DFT results

rev-vdW-DF2 run on adsorbate-free GaAs(110), band of the antisymmetric C-H stretch of CH3 bonded to N (the lower in wavenumber of 2 such; 2 modes per cell) at the reacting site after the step SiMe3(NMe2) → SiMe3* + NMe2*, 1.4 nm² per periodic cell (remark: the product may have lower forms) finished: mean internuclear distance r of the bonds taking part in the stretch = 1.112 angstrom
r2SCAN meta-GGA run on tetragonal (P42/nmc) Hf0.5Zr0.5O2, clamped to the polar phase's (011) plane at -1% biaxial strain, in its own lowest orientation, one quasi-random Hf16Zr16O64 cell (remark: the same calculation in r2SCAN+rVV10 missed its lab check) finished: ΔE relative to the polar Pca2_1 film = 52.8 meV per formula unit
r2SCAN meta-GGA run on 4H-SiC (space group P6₃mc) in which Pb replaces 2.78% of the Si atoms (1.3×10²¹ cm⁻³), neutral impurity under periodic boundary conditions, hexagonal-layer site surrounded by 4 C, site-symmetry group 3m, cell held at the undoped r2SCAN lattice, without spin-orbit coupling (remark: the same calculation in HSE06 missed its lab check; another form is close in energy, and other methods may prefer it) finished: theoretical change in E_g with doping (host-like valence edge to host-like conduction edge) = -0.041 eV
HSE06 on r2SCAN geometries run on amorphous InZnO_x (In/Zn = 1/5), In atom (bonded to 5 O; to 6 O without the defect; 2.82 Å from the defect) at interstitial H (charge -1; as H on metal; nearest metals Zn at 1.7 Å, In at 1.9 Å, In at 2.8 Å, Zn at 2.8 Å and Zn at 2.9 Å) (remark: such values missed their lab check, which had only other elements; a learned potential made the glass; usually not the lowest form at this charge) finished: ¹¹⁵In NQCC (C_Q) = -208 MHz
dielectric-dependent r2SCAN hybrid on r2SCAN geometries run on cubic ZnSe (space group #216), Na substituting for Zn at the Zn core of a 30° Shockley partial, Burgers vector 1/6⟨112⟩, line along ⟨110⟩, glide plane (111), core structure: glide set, unreconstructed, one defect per 16.0 Å of line (remark: the same calculation in r2SCAN missed its lab check in Si; includes the potential of a charged line, which depends on the cell) finished: binding energy to the dislocation in charge state -1 (positive = attractive) = 0.94 eV
HSE06 on r2SCAN geometries run on amorphous In-Ga oxide (In:Ga = 1:5), O atom (bonded to 3 Ga; 3.01 Å from the defect) at interstitial H (charge -1; as a hydroxyl; nearest metals Ga at 2.6 Å, In at 2.7 Å, Ga at 2.8 Å, Ga at 2.9 Å and Ga at 3.2 Å) (remark: such values missed their lab check; a learned potential made the glass; metals trap two of the electrons, and in HSE06 such forms are almost never as stable as charge +1; includes a lasting rearrangement of the glass) finished: NQCC C_Q for ¹⁷O = 5.95 MHz
HSE06 on r2SCAN geometries run on amorphous Ga-Zn oxide (Ga:Zn = 1:1), O atom (bonded to 1 Ga and 3 Zn at 1.83 to 2.31 Å), defect-free, quenched sample 3 (remark: such values missed their lab check; a learned potential made the glass) finished: NQCC C_Q for ¹⁷O = -3.79 MHz
HSE06 on r2SCAN geometries run on amorphous In-Ga-Zn oxide (In:Ga:Zn = 10:1:1), In atom (neighbours O at 2.11, 2.24, 2.24, 2.33 and 2.38 Å; H at 1.76 Å; nearest metal Zn at 3.13 Å; 1.76 Å from the defect) at interstitial H (charge -1; as H on metal; nearest metals In at 1.8 Å, Zn at 2.7 Å, In at 2.9 Å, In at 3.3 Å and Ga at 3.3 Å) (remark: such values missed their lab check, which had only other elements; a learned potential made the glass; the structure isn't a minimum in HSE06; usually not the lowest form at this charge) finished: ¹¹⁵In NQCC (C_Q) = -342 MHz, quadrupolar asymmetry = 0.59
HSE06 on r2SCAN geometries run on amorphous In-Ga-Zn-O (In:Ga:Zn = 1:2:1), Ga atom (bonded to 4 O; 3.64 Å from the defect) at an O vacancy (charge +2; the missing O was bonded to 1 In and 2 Ga; nearest metals Ga at 2.1 Å, Ga at 2.3 Å, In at 3.2 Å, In at 3.4 Å and Ga at 3.5 Å) (remark: such values missed their lab check; a learned potential made the glass; the structure isn't a minimum in HSE06; includes a lasting rearrangement of the glass; the sign means little, as η is near 1) finished: gallium-71 quadrupolar coupling C_Q = 16.9 MHz
ωB97X-D3(BJ) run on the product complex of the gas-phase ligand exchange HfH3F + SiH4 → HfH4 + SiH3F, singlet finished: Mayer bond order of the additional H–Si bond between the two reactants = 0.46, Hirshfeld group charge Q of the atoms originating from the first reactant = -0.07 e
optB88-vdW//rev-vdW-DF2 run on the reaction Ir(C2H4)2(acac)(g) + 21/4 O2(g) → Ir(s) + 2 C2H4(g) + 4 CO2(g) + CO(g) + 7/2 H2O(g), acac: acetylacetonate (remark: this method missed its lab check, putting depositions too far uphill) finished: reaction energy (electronic) = -20.54 eV, free energy of reaction, ΔG_r, at 200 °C and a partial pressure of 1 bar for each gas = -23.59 eV, free energy of reaction, ΔG_r, at 300 °C and a partial pressure of 1 bar for each gas = -24.21 eV, free energy of reaction, ΔG_r, at 400 °C and a partial pressure of 1 bar for each gas = -24.82 eV
r2SCAN+rVV10 run on a-SiO₂ after densification, one NO molecule, at one cell's bottleneck, in a ring of 10 Si and 10 O atoms, centred 2.04 Å from the nearest atom of the undisturbed glass, closest contact N to O 2.23 Å (remark: the glass is a bond-switching model; the search can miss sites where the gas takes an electron or reacts) finished: site-to-site jump distance across the barrier = 4.5 angstrom, largest net atomic displacement in the glass network on barrier crossing = 0.5 angstrom, ΔE‡ for that one hop from the shallower to the deeper site (coarser settings) = 0.09 eV, ΔE‡ for that one hop from the deeper to the shallower site (coarser settings) = 1.53 eV